formula, system, method, remark, result
the asymmetric 43.2° grain boundary (5 -8 4)/(-10 -2 1) (Σ35) in CsCl-type IrAl, -, PBEsol, not checked against measurements, grain boundary energy per unit area 1.56 J/m²
"tetragonal Hf₀.₅Zr₀.₅O₂:Ce (P42/nmc, Ce at 3.12% of cations)", "fully relaxed Zr₁₆Hf₁₅CeO₆₄ supercell, one special quasi-random structure", r2SCAN+rVV10, -, smallest pseudocubic lattice constant 5.075 Å; intermediate pseudo-cubic cell parameter 5.077 Å; longest edge of the pseudocubic cell 5.199 Å
H/W(110) (bcc) with one H adatom per cell, surface cell area 114 Å², r2SCAN + Boltzmann transport, this method missed its lab check, "drift-momentum loss fraction 1 − p on electron scattering (specular = 0) 0.106; direction-averaged (ρ − ρ_bulk)·d per surface of a thick film 1.54 μΩ cm nm; (ρ − ρ_bulk)·d per surface of a thick film, current parallel to [001] 1.65 μΩ cm nm; (ρ − ρ_bulk)·d per surface of a thick film, current parallel to [1-10] 1.43 μΩ cm nm; diffuse-scattering cross-section of a single defect 7.4 Å²; Δ(ρd) at 1 defect/nm², relative to the clean surface 1.08 μΩ cm nm"
"Tl–Tl pair (neutral atoms, isolated)", "unrestricted formalism, lowest electronic state obtained", scalar-relativistic LDA, unlike r2SCAN's, number of unpaired electrons (n_α − n_β) at r = 0.6 Å 4
reaction of the HF₂⁻ anion with SiH₂(OH)–Ge(GeH₃)₃ (model compound for SiGe) that cleaves the Si–Ge linkage in water, "with 3 extra explicit water molecules and 1 M etchant, via an associative route", r2SCAN-D4/SMD//B3LYP-D4, "this method missed its lab check; in ωB97M-V/SMD it lies below a neighboring minimum, so is no barrier from that side; the vibrations don't confirm a saddle", Gibbs free energy change ΔG on going from the separated reactants to the second TS (Si–Ge scission) at 25 °C 28.2 kJ/mol
MoI4 adsorbed on Mo(321), -, r2SCAN+rVV10//rev-vdW-DF2, "the same calculation in rev-vdW-DF2 missed its lab check; some starts fell apart, so it may be short-lived", adsorption energy E_ads (negative = bound) -7.20 eV; formation energy referenced to solid Mo and gas-phase HI and H₂ -8.56 eV
amorphous indium gallium zinc oxide with an atomic ratio of In:Ga:Zn = 1:2:1, "O atom (of a hydroxyl; neighbours Ga at 2.03 Å (which has 5 O), Ga at 2.05 Å (5 O), Zn at 2.22 Å (5 O); H at 0.981 Å; 0.98 Å from the defect) at interstitial H (charge +1; as a hydroxyl; nearest metals Ga at 2.4 Å, Ga at 2.4 Å, Zn at 2.4 Å, Ga at 2.7 Å and Zn at 2.9 Å)", r2SCAN ΔSCF, "a learned potential made the glass; without the cell's charged background, about 0.2 eV higher per unit of positive charge", O 1s XPS binding energy shift vs. the mean over O atoms in the defect-free film 1.01 eV
aluminum nitride (AlN), "Ru atom occupying an Al lattice site (Ru_{Al}), 1E20 defects/cc, defect charge +1, free-carrier scattering off", PBEsol (partly with r2SCAN force constants) + T-matrix and Boltzmann transport, "the same calculation in r2SCAN missed its lab check on dopants that give free carriers; the defect's scattering is probably a little low; from a small supercell, whose images affect the defect strongly", "average phonon-defect relaxation rate 1/τ at 2 THz, force-constant change only 0.62 ns⁻¹; average phonon-defect relaxation rate 1/τ at 3 THz, force-constant change only 5.3 ns⁻¹; average phonon-defect relaxation rate 1/τ at 4 THz, force-constant change only 65 ns⁻¹; average phonon-defect relaxation rate 1/τ at 6 THz, force-constant change only 70 ns⁻¹; average phonon-defect relaxation rate 1/τ at 8 THz, force-constant change only 73 ns⁻¹; average phonon-defect relaxation rate 1/τ at 12 THz, force-constant change only 54 ns⁻¹"